First-principles data

* h-BN [P63/mmc], C on B's site next to a vacancy of N, at the measured lattice, charge +1, spin 1/2, about C2v symmetry, nucleus: B with 3 N at 1.42 to 1.44 Å, 4.59 Å from the atom with the most spin: HSE06 boron-11 quadrupole coupling constant (QCC) 3.90 MHz, quadrupolar asymmetry parameter η$_{Q}$ 0.12, integrated spin magnetization in the atom's Voronoi volume 0.001 electrons, s contribution to the site's PAW-sphere spin magnetisation 0.001 electrons